First-principles data

| Crystal | Symmetry | Functional | Calculated band-gap energy [eV] |
|---|---|---|---|
| K2Pt3Te4 | Fmmm | hybrid DFT (HSE06) | 1.25 |